C15 PuPt2 / r2SCAN / CIELAB lightness L* 79 / CIE 1976 a* coordinate 0.00 / CIELAB b* -1 / chroma C* 1
triclinic RbCl2F7 [No. 2] / r2SCAN / enthalpy of formation -1.19 eV per atom
orthorhombic CrRhAs2 [No. 31] / r2SCAN / compression modulus 131 GPa
orthorhombic TaFeB2 [No. 62] / r2SCAN / average Bader volume of Ta 11.8 Å³ / average Bader volume of Fe 9.9 Å³ / average Bader volume of B 8.5 Å³